Relaxed structures from a DFT study of interstitial O near the interface of amorphous Al2O3 on amorphous SiO2

They can include metastable forms and reference structures, such as a clean host or a free molecule. Learned potentials proposed many of the starting structures, and made any amorphous part.

A periodic cell (Al52O149Si35, charge -2), relaxed in HSE06:
236
Lattice="11 0 0 0 11 0 0 0 24.3453" pbc="T T T"
Al 5.377 1.01 0.114
Al 1.756 8.918 0.115
Al 2.519 2.865 0.191
Si 9.11 5.499 0.325
Si 7.071 7.561 0.31
O 3.893 8.874 0.304
O 3.062 6.065 0.374
O 1.017 2.058 0.475
O 4.16 2.202 0.517
Al 6.207 4.981 0.524
O -0.001 9.383 0.511
O 2.196 10.611 0.586
Al 0.43 0.252 0.661
Al 10.532 2.923 0.859
Al 10.008 8.048 1.132
O 9.631 1.448 1.202
O 7.84 4.558 1.162
O 6.045 6.663 1.243
O 8.123 8.414 1.243
Al 3.643 10.196 1.524
O 5.128 0.191 1.718
O 9.665 6.254 1.692
O 1.843 8.072 1.714
O 2.698 3.65 1.818
Al 2.462 6.442 1.938
O 5.575 4.174 1.987
Al 4.29 3.036 2.14
O 10.922 3.657 2.432
Al 8.567 1.266 2.554
O 0.509 10.936 2.572
O 10.444 8.518 2.757
O 7.532 10.858 2.794
Al 7.232 4.181 2.906
Al 7.479 9.104 2.864
Al 1.11 9.263 2.864
O 7.149 2.303 3.001
Al 10.364 5.278 2.995
O 1.293 5.606 2.998
Al 5.468 6.827 2.961
O 5.888 8.486 3.092
O 3.02 9.981 3.149
Al 5.957 0.891 3.206
Al 1.562 3.737 3.174
O 3.728 6.533 3.238
O 4.479 2.071 3.618
O 8.795 4.465 3.725
Al 0.315 0.949 3.951
O 9.58 1.414 4.008
O 1.652 2.063 3.951
O 6.379 5.632 3.965
O 8.389 8.401 4.174
O 10.244 6.276 4.432
Al 10.195 8.003 4.409
O 2.784 4.108 4.469
O 0.968 8.644 4.561
Al 3.865 10.34 4.621
Al 3.025 5.802 4.741
O 5.555 10.901 4.67
Al 3.176 2.385 4.964
Al 9.141 5.208 5.365
Al 9.394 2.388 5.459
O 10.87 3.282 5.507
O 0.224 10.97 5.51
O 3.015 0.575 5.601
O 3.583 8.867 5.598
O 4.388 5.754 5.842
Al 6.218 5.956 5.765
Al 7.874 8.235 5.845
Al 1.906 8.389 5.95
O 8.364 3.671 6.096
O 8.017 6.407 6.072
O 1.997 6.649 6.118
Al 6.493 0.065 6.211
O 6.114 7.736 6.236
O 7.966 10.063 6.161
O 9.832 8.364 6.259
Al 9.69 10.453 6.466
Al 1.611 0.2 6.577
O 6.542 1.688 6.653
O 3.518 2.993 6.715
O 9.449 1.25 6.799
O 10.29 5.476 6.792
Al 4.729 8.57 6.874
O 6.074 4.62 7.05
Al 10.961 3.926 7.083
Al 7.088 3.196 7.167
Al 4.31 4.591 7.257
O 5.597 10.034 7.268
O 1.711 9.555 7.352
Al 9.791 6.934 7.613
O 1.271 1.469 7.741
O 1.528 4.263 7.728
Al 1.809 5.983 7.783
O 10.117 10.49 8.216
Al 10.5 1.317 8.343
Al 2.503 2.838 8.255
O 3.493 5.896 8.348
O 10.121 3.109 8.437
O 0.452 6.977 8.479
O 4.001 8.767 8.524
O 8.752 8.122 8.566
O 8.692 5.701 8.793
O 7.336 3.311 8.981
O 4.226 3.66 9.016
Al 2.426 9.393 9.003
Al 5.702 9.617 8.996
Al 8.921 9.721 9.238
Al 8.955 4.055 9.364
Al 7.729 7.004 9.434
O 7.308 10.391 9.353
O 5.045 0.12 9.73
O 6.211 7.929 9.654
Al 5.811 3.665 9.851
O 1.923 2.737 9.96
O 2.416 10.852 9.984
Al 3.69 5.337 10.116
O 10.822 1.03 10.198
O 1.741 5.458 10.246
Al 0.67 6.88 10.244
O 1.886 8.219 10.309
O 5.607 5.301 10.422
Al 6.652 0.644 10.528
Al 1.568 1.241 10.807
O 8.274 1.225 10.94
O 9.726 4.151 10.926
O 9.501 9.872 10.854
O 5.909 2.419 11.13
O 3.991 6.872 11.117
Al 4.003 10.818 11.104
Si 9.634 0.417 11.213
O 7.772 6.752 11.169
Al 5.841 6.973 11.228
O 10.325 7.25 11.224
Al 1.523 3.954 11.305
Si 2.918 7.978 11.616
O 3.319 4.142 11.717
O 3.665 9.322 11.892
O 3.095 0.999 12.048
O 5.792 10.912 11.953
O 0.93 2.346 12.207
Si 9.048 7.07 12.17
O 7.567 3.982 12.324
Si 9.15 4.284 12.426
Si 6.411 2.95 12.633
O 10.153 0.62 12.729
O 0.905 4.913 12.661
O 2 7.354 12.77
O 5.99 7.754 12.8
O 9.253 5.749 13.074
O 8.558 8.229 13.186
Si 10.771 1.996 13.324
Si 3.685 4.008 13.307
O 9.728 3.191 13.434
O 5.286 3.838 13.382
Si 6.061 0.227 13.514
O 6.823 1.67 13.538
Si 1.646 5.973 13.582
Si 3.214 1.087 13.68
Si 7.052 8.393 13.817
O 3.086 2.665 14.016
O 3.07 5.297 14.076
O 6.861 9.998 14.137
O 4.616 0.475 14.193
O 2.074 0.157 14.335
O 0.7 6.439 14.78
O 0.141 1.711 14.861
O 6.963 7.705 15.276
Si 1.083 0.597 15.543
Si 10.985 6.506 16.207
O 0.272 10.378 16.174
O 9.775 5.436 16.367
O 10.382 7.987 16.461
O 2.001 1.303 16.64
Si 6.817 7.789 16.877
O 1.113 6.194 17.298
O 5.38 7.186 17.302
Si 10.692 9.344 17.278
O 7.033 9.36 17.336
O 8.094 1.136 17.539
O 7.799 6.692 17.539
O 1.639 3.664 17.637
Si 8.805 5.444 17.674
O 8.11 3.956 17.777
O 3.094 8.058 17.879
Si 1.873 2.127 18.007
O 9.397 9.947 18
Si 7.913 10.557 18.067
Si 1.835 5.136 18.258
O 3.415 5.504 18.269
Si 4.179 6.945 18.33
Si 7.933 2.494 18.491
O 0.716 9.021 18.466
O 3.243 1.947 18.84
O 0.687 1.476 18.902
O 9.706 5.863 18.944
Si 2.234 8.895 18.947
O 2.883 10.356 18.942
O 6.443 2.267 19.113
O 7.226 10.783 19.525
O 8.968 2.479 19.746
O 1.097 5.168 19.702
Si 3.295 0.641 19.808
O 4.639 7.148 19.872
Si 6.285 0.986 20.122
O 4.791 0.445 20.272
Si 10.636 5.644 20.253
O 2.336 8.132 20.367
Si 0.631 1.151 20.515
O 10.546 10.994 20.769
O 2.167 0.814 20.96
Si 9.619 3.032 21.144
O 9.762 4.615 21.123
Si 3.636 7.487 21.133
O 0.132 2.49 21.243
O 10.854 6.87 21.23
O 6.644 1.477 21.583
O 3.383 6.187 22.022
O 4.311 8.659 21.995
O 9.951 8.972 22.259
Si 10.042 10.571 22.29
O 8.753 2.622 22.427
O 8.506 0.015 22.599
Si 10.893 7.714 22.605
Si 7.732 1.411 22.767
O 1.411 8.084 22.99
O 2.672 3.955 23.23
O 0.034 0.311 23.261
O 4.997 10.805 23.312
Si 3.558 5.29 23.387
Si 4.862 9.225 23.385
O 5.142 4.931 23.542
O 6.309 8.517 23.652
O 7.817 6.312 23.901
O 10.181 6.98 23.907
O 6.959 1.627 24.155
O 10.036 4.28 24.22

A periodic cell (Al52O149Si35, charge +2), relaxed in HSE06:
236
Lattice="11 0 0 0 11 0 0 0 24.3453" pbc="T T T"
Al 2.52 7.931 0.103
O 2.96 6.188 0.235
Al 2.325 3.081 0.27
Si 7.057 7.416 0.251
Al 4.127 0.555 0.438
Si 8.799 5.157 0.415
O 4.157 8.653 0.413
O 0.921 2.03 0.475
Al 5.903 4.802 0.627
O 2.643 10.696 0.55
Al 1.038 0.242 0.75
O 3.801 2.229 0.788
Al 10.391 2.838 0.886
O 9.126 1.641 1.1
O 7.557 4.336 1.164
O 5.989 6.534 1.171
Al 9.791 7.761 1.233
O 8.011 8.284 1.282
O 9.478 6.029 1.629
O 1.84 7.781 1.713
O 2.521 4.081 1.761
O 4.986 0.026 1.906
Al 2.303 5.95 2.023
Al 4.298 9.414 2.067
O 5.326 4.19 2.163
Al 3.929 3.166 2.388
O 10.799 3.564 2.427
O 0.685 10.742 2.451
Al 8.386 1.247 2.623
O 10.459 8.508 2.612
O 5.634 8.437 2.825
Al 7.335 9.091 2.828
O 7.4 10.822 2.785
Al 5.343 6.633 2.917
Al 1.255 9.016 2.883
Al 10.184 5.171 3.026
O 6.989 2.26 3.124
Al 7.043 4.096 3.053
O 1.045 5.501 3.235
O 3.617 6.352 3.224
Al 5.769 0.892 3.287
O 3.044 9.622 3.257
O 4.342 2.035 3.675
Al 1.121 3.651 3.696
O 8.679 4.3 3.734
Al 0.327 0.708 3.878
O 9.642 1.358 3.853
O 1.574 1.927 3.933
O 6.367 5.635 3.953
O 8.243 8.397 4.1
O 9.906 6.322 4.286
O 2.732 3.994 4.43
Al 10.101 8.025 4.356
O 0.913 8.448 4.538
O 5.439 10.8 4.681
Al 3.764 10.211 4.77
Al 2.927 5.714 4.85
Al 3.125 2.27 5.042
O 10.922 3.489 5.22
Al 9.428 2.464 5.258
Al 9.006 5.261 5.385
O 0.208 10.8 5.413
O 2.908 0.486 5.61
O 3.467 8.753 5.708
O 4.361 5.645 5.802
Al 6.146 5.963 5.796
Al 7.815 8.249 5.845
Al 1.774 8.26 6.036
O 8.445 3.669 6.096
O 7.902 6.428 6.083
O 6.006 7.758 6.124
O 7.91 10.086 6.085
Al 6.428 0.041 6.224
O 1.945 6.53 6.198
O 9.751 8.388 6.16
Al 9.625 10.482 6.399
O 6.569 1.693 6.508
Al 1.509 0.097 6.606
O 9.579 1.319 6.576
O 3.514 2.911 6.692
O 10.252 5.534 6.677
Al 10.949 3.99 6.958
O 6.089 4.565 6.974
Al 4.664 8.513 6.961
Al 7.128 3.163 7.136
Al 4.332 4.51 7.274
O 5.54 10.002 7.263
O 1.602 9.485 7.39
O 1.228 1.462 7.649
O 1.531 4.216 7.608
Al 9.783 6.92 7.653
Al 1.835 5.903 7.991
O 10.014 10.578 8.13
Al 2.484 2.789 8.224
Al 10.487 1.368 8.293
O 10.111 3.156 8.305
O 3.582 5.868 8.317
O 0.419 6.97 8.469
O 8.721 8.155 8.495
O 3.951 8.776 8.572
O 8.703 5.731 8.748
O 7.363 3.311 8.925
O 4.265 3.608 8.953
Al 2.379 9.396 9.05
Al 5.67 9.639 9.02
Al 8.89 9.751 9.206
Al 8.973 4.075 9.324
O 7.28 10.415 9.309
Al 7.719 7.032 9.413
O 6.19 7.939 9.603
O 5.032 0.171 9.692
Al 5.838 3.663 9.82
O 1.906 2.746 9.898
O 2.387 10.892 9.947
O 1.748 5.469 10.024
O 10.816 1.083 10.125
Al 3.75 5.344 10.112
Al 0.643 6.888 10.259
O 1.863 8.21 10.321
O 5.623 5.309 10.367
Al 6.648 0.68 10.505
Al 1.557 1.269 10.799
O 9.526 9.912 10.789
O 8.281 1.256 10.868
O 9.777 4.181 10.861
O 5.916 2.429 11.088
O 7.75 6.774 11.135
O 3.986 6.87 11.112
Al 4.01 10.872 11.08
Si 9.642 0.458 11.157
Al 1.509 3.986 11.216
Al 5.842 6.992 11.222
O 10.274 7.297 11.162
O 3.306 4.183 11.629
Si 2.934 8.005 11.612
O 3.707 9.344 11.797
O 5.797 10.947 11.921
O 3.068 1.018 12.026
Si 9.026 7.106 12.143
O 0.933 2.422 12.16
O 7.596 3.993 12.205
Si 9.17 4.318 12.362
O 0.911 5.089 12.457
Si 6.434 2.985 12.582
O 10.185 0.668 12.661
O 2.024 7.453 12.802
O 5.99 7.787 12.781
O 9.247 5.777 13.024
O 8.556 8.279 13.136
Si 3.697 4.05 13.23
Si 10.781 2.041 13.284
O 5.301 3.901 13.282
O 9.751 3.246 13.388
Si 6.08 0.271 13.482
O 6.848 1.715 13.492
Si 1.644 6.03 13.518
Si 3.234 1.136 13.659
Si 7.059 8.438 13.787
O 3.105 2.719 13.955
O 3.052 5.323 13.988
O 6.869 10.039 14.109
O 4.639 0.534 14.157
O 2.118 0.225 14.365
O 0.671 6.386 14.731
O 0.148 1.749 14.82
O 7.022 7.743 15.246
Si 1.084 0.65 15.532
O 0.311 10.387 16.119
Si 0.046 6.529 16.189
O 10.419 8.003 16.429
O 9.878 5.441 16.479
O 1.904 1.344 16.714
Si 6.901 7.859 16.839
O 1.24 6.301 17.243
Si 10.757 9.36 17.226
O 5.45 7.323 17.299
O 7.14 9.435 17.283
O 7.845 6.744 17.532
O 8.156 1.21 17.561
O 1.902 3.776 17.615
Si 8.9 5.563 17.766
Si 2.038 2.239 18.016
O 8.277 4.044 18.005
O 3.262 8.368 17.975
O 9.51 10.02 17.99
Si 8.026 10.6 18.018
Si 1.946 5.261 18.228
Si 4.276 7.163 18.35
O 3.482 5.745 18.362
O 0.765 9.031 18.434
Si 8.095 2.527 18.561
O 3.481 1.94 18.698
O 9.79 6.164 19.002
Si 2.236 9.017 19.024
O 0.936 1.774 19.138
O 6.655 2.309 19.321
O 2.67 10.518 19.341
O 7.403 10.765 19.527
O 1.127 5.199 19.641
Si 3.463 0.806 19.846
O 9.201 2.34 19.774
O 4.766 7.343 19.909
Si 6.435 0.914 20.118
O 4.945 0.376 20.194
Si 10.713 5.718 20.249
O 2.34 8.12 20.385
Si 1.027 1.503 20.736
O 9.694 4.67 20.96
O 2.604 1.38 21.12
Si 9.748 3.107 21.09
Si 3.687 7.563 21.093
O 0.241 0.205 21.272
O 0.263 2.715 21.474
O 0.092 6.634 21.503
O 6.733 1.184 21.698
O 10.29 8.954 21.945
O 3.448 6.217 21.959
O 4.265 8.694 22.111
O 8.801 2.662 22.353
Si 10.442 10.454 22.445
Si 8.056 1.288 22.52
Si 0.121 7.761 22.63
O 8.899 10.984 22.569
O 1.618 8.185 23.052
O 2.463 4.03 23.213
Si 3.468 5.27 23.252
Si 5.008 9.223 23.4
O 4.974 4.777 23.573
O 6.42 8.428 23.558
O 5.103 10.797 23.551
O 7.915 6.228 23.883
O 0.002 10.552 23.934
O 10.386 7.42 24.032
O 7.351 1.375 24.247
O 9.882 4.16 24.215
O 6.553 2.299 24.327

A periodic cell (Al52O148Si35), relaxed in r2SCAN:
235
Lattice="11 0 0 0 11 0 0 0 24.3453" pbc="T T T"
Al 2.595 3.128 0.236
O 3.038 6.181 0.167
Si 7.066 7.277 0.158
Al 4.555 0.711 0.275
O 4.118 8.651 0.25
O 4.189 2.397 0.42
Al 5.84 3.514 0.352
Si 8.767 5.038 0.355
O 1.197 2.121 0.581
O 2.987 10.884 0.713
Al 1.308 0.343 0.808
Al 10.603 2.869 0.93
O 7.585 4.184 1.091
O 8.051 8.289 1.126
O 9.471 1.655 1.249
O 6.079 6.538 1.153
Al 9.768 7.679 1.167
O 9.367 5.979 1.626
O 1.914 7.772 1.648
O 2.692 4.108 1.743
O 5.204 0.105 1.818
Al 4.218 9.622 1.827
Al 2.465 5.976 1.974
O 5.435 3.945 2.102
O 10.985 3.734 2.469
O 10.504 8.447 2.529
O 0.808 10.744 2.46
Al 8.517 1.256 2.575
O 5.636 8.57 2.703
Al 7.368 9.097 2.665
Al 3.961 3.436 2.811
Al 5.468 6.744 2.753
Al 1.294 8.992 2.813
O 7.552 10.815 2.786
Al 7.066 4.087 2.896
Al 10.028 5.113 2.978
O 3.789 6.359 3.137
Al 5.902 0.889 3.247
O 7.115 2.237 3.168
O 3.093 9.629 3.186
O 1.438 5.573 3.485
O 4.401 1.953 3.7
Al 1.199 3.718 3.789
O 8.666 4.261 3.758
Al 0.378 0.703 3.871
O 9.712 1.347 3.913
O 6.368 5.639 3.864
O 1.6 1.957 4.039
O 8.266 8.354 3.988
O 2.994 3.919 4.335
O 10.019 6.259 4.257
Al 10.126 7.989 4.262
O 0.926 8.465 4.483
Al 2.905 5.777 4.682
Al 3.845 10.171 4.674
O 5.514 10.784 4.653
Al 3.201 2.162 5.058
Al 9.455 2.459 5.257
O 10.959 3.51 5.259
Al 9.031 5.245 5.371
O 0.249 10.79 5.426
O 2.984 0.414 5.617
Al 6.117 5.952 5.666
Al 7.814 8.231 5.72
O 3.484 8.745 5.658
O 4.305 5.679 5.761
O 7.898 6.412 6.003
O 6.012 7.755 6.043
Al 1.786 8.28 5.975
O 7.948 10.062 6.046
O 8.491 3.663 6.139
O 9.764 8.336 6.113
Al 6.461 0.021 6.183
O 1.936 6.558 6.17
Al 9.655 10.48 6.368
Al 1.559 0.086 6.593
O 9.601 1.318 6.598
O 6.577 1.662 6.562
O 3.493 2.904 6.686
O 10.259 5.544 6.682
O 6.063 4.558 6.898
Al 4.679 8.5 6.905
Al 10.939 3.998 6.985
Al 7.118 3.171 7.107
Al 4.305 4.536 7.211
O 5.577 9.977 7.24
O 1.615 9.469 7.376
O 1.528 4.229 7.629
Al 9.798 6.968 7.591
O 1.256 1.438 7.663
Al 1.834 5.942 7.885
O 10.031 10.551 8.12
Al 2.487 2.793 8.232
Al 10.497 1.351 8.279
O 10.131 3.146 8.337
O 3.558 5.876 8.312
O 0.427 6.979 8.45
O 8.739 8.153 8.496
O 3.961 8.768 8.539
O 8.696 5.722 8.72
O 7.343 3.321 8.912
O 4.237 3.616 8.939
Al 2.385 9.38 9.023
Al 5.663 9.629 8.988
Al 8.887 9.751 9.188
Al 8.963 4.074 9.309
O 7.273 10.415 9.305
Al 7.725 7.023 9.382
O 6.191 7.928 9.588
O 5.007 0.144 9.696
Al 5.814 3.657 9.797
O 1.899 2.731 9.915
O 2.38 10.866 9.961
O 10.801 1.066 10.132
Al 3.713 5.336 10.103
O 1.732 5.458 10.091
Al 0.646 6.884 10.225
O 1.865 8.206 10.311
O 5.601 5.295 10.367
Al 6.627 0.67 10.494
Al 1.541 1.25 10.805
O 9.504 9.897 10.786
O 8.259 1.25 10.891
O 9.763 4.173 10.859
O 5.887 2.423 11.076
O 7.754 6.755 11.112
O 3.976 6.864 11.11
Al 3.988 10.844 11.099
Si 9.623 0.444 11.163
Al 1.484 3.974 11.239
Al 5.836 6.979 11.196
O 10.291 7.272 11.16
O 3.288 4.165 11.65
Si 2.912 7.985 11.618
O 3.677 9.326 11.849
O 5.775 10.939 11.922
O 3.033 0.974 12.071
Si 9.027 7.091 12.122
O 0.911 2.395 12.172
O 7.568 3.997 12.194
Si 9.149 4.306 12.358
O 0.876 5.009 12.541
Si 6.409 2.983 12.571
O 10.165 0.639 12.675
O 1.982 7.406 12.785
O 5.995 7.789 12.752
O 9.23 5.767 13.023
O 8.565 8.281 13.103
Si 3.675 4.043 13.25
Si 10.756 2.022 13.295
O 5.282 3.893 13.294
O 9.704 3.214 13.38
Si 6.07 0.264 13.482
O 6.832 1.712 13.483
Si 1.605 6.004 13.554
Si 3.211 1.118 13.706
Si 7.069 8.431 13.763
O 3.089 2.708 13.981
O 3.034 5.319 14.017
O 6.875 10.033 14.095
O 4.633 0.518 14.173
O 2.118 0.24 14.491
O 0.125 1.756 14.835
O 0.643 6.403 14.768
O 7.045 7.713 15.208
Si 1.034 0.677 15.62
Si 10.965 6.54 16.216
O 0.221 10.421 16.18
O 9.775 5.462 16.456
O 10.355 8.025 16.453
O 1.782 1.391 16.836
Si 6.851 7.854 16.801
O 5.367 7.307 17.159
O 7.086 9.438 17.208
O 1.126 6.297 17.298
Si 10.677 9.372 17.288
O 8.141 1.216 17.646
O 7.771 6.755 17.553
O 1.653 3.775 17.807
Si 8.803 5.536 17.765
O 3.182 8.337 17.893
O 8.13 4.04 17.95
Si 7.921 10.596 18.044
O 9.408 9.984 18.059
Si 1.821 2.231 18.198
Si 4.215 7.134 18.249
Si 1.839 5.291 18.32
O 3.407 5.714 18.288
O 0.716 9.044 18.472
Si 8.001 2.555 18.635
O 3.25 1.989 18.919
O 9.703 6.058 19.014
Si 2.216 8.98 19.014
O 0.697 1.673 19.248
O 6.552 2.289 19.345
O 2.704 10.465 19.335
O 7.146 10.703 19.465
O 1.106 5.377 19.773
O 4.785 7.306 19.774
O 9.092 2.553 19.853
Si 3.301 0.79 20.013
Si 6.35 0.914 20.21
Si 10.64 5.847 20.322
O 2.369 8.024 20.323
O 4.807 0.538 20.415
Si 0.721 1.388 20.864
Si 3.759 7.535 21.017
O 2.3 1.184 21.249
O 9.788 4.788 21.183
O 10.831 0.132 21.337
Si 9.568 3.216 21.272
O 10.857 7.067 21.333
O 0.04 2.628 21.639
O 6.885 1.072 21.682
O 4.304 8.744 21.936
O 3.633 6.225 21.952
O 8.473 2.94 22.423
O 9.909 9.097 22.529
Si 0.013 7.913 22.699
Si 10.191 10.663 22.777
Si 7.707 1.595 22.944
O 1.571 8.312 22.966
O 8.822 0.435 23.178
O 2.59 4.061 23.151
Si 3.672 5.243 23.242
Si 5.067 9.133 23.281
O 6.408 8.235 23.401
O 5.264 10.688 23.426
O 5.138 4.696 23.601
O 8.054 6.188 23.791
O 0.242 10.743 23.978
O 6.673 2.021 24.122
O 10.612 7.224 24.106
O 10.016 4.162 24.264
Al 2.505 7.869 24.321
